First-principles data

## KAgCaSeS [P$\bar{1}$]
r²SCAN results
orientationally averaged effective hole mass (harmonic average): 2.085 m_0